First-principles data

compound, system, theory, remark, result
Si dangling bond (three C back bonds) near the interface of SiO2 with the polar faces of 4H-SiC, "0.8 Å into the 4H-SiC from interface 1, the Si face, (0001), of 4H-SiC against SiO2, total charge 0, reaction: Si-H + HCl → Si-Cl + H2", HISS, one path at one site in one model; not checked against measurements, barrier for the forward reaction 1.71 eV; barrier height for the reverse reaction 1.40 eV; reaction energy 0.31 eV
Si dangling bond (backed by two Si and one O) near the interface of SiO2 on Si(001) (model 3), "0.7 Å into the Si from interface 2, total charge 0, reaction: Si• + H2O → Si-OH + H", RPBE, "one path at one site in one model; the released atom ends up bonded, not free; an end point may not be fully relaxed; not checked against measurements", barrier for the forward reaction 0.04 eV
intact Al–O bond near the amorphous Al2O3/amorphous SiO2 interface, "0.6 Å into the amorphous Al2O3 from interface 1, total charge 0, reaction: Al-O + H2 → Al-H + H-O", RPBE, one path at one site in one model; not checked against measurements, barrier for the forward reaction 1.95 eV; barrier height for the reverse reaction 0.82 eV; reaction energy 1.13 eV
"threefold-coordinated Si atom with one dangling bond and three Si neighbours, near the interface between HfSiO4 and Si(001)", "0.5 Å into the Si from interface 2, the lower (001) face of Si against HfSiO4, total charge 0, reaction: Si• + H2 → Si-H + H", DFT-HSE06, "one path at one site in one model; the released atom ends up bonded, not free; an end point may not be fully relaxed; more than one step, with one saddle converged; this method missed its lab check", barrier for the forward reaction 1.05 eV